First-principles data

CsRb2Bi (Fm-3m) / r2SCAN+rVV10 / mass per unit volume 4.73 g/cc / energy relative to competing phases -27 meV atom⁻¹ / cohesive energy (E_coh) 1.77 eV atom⁻¹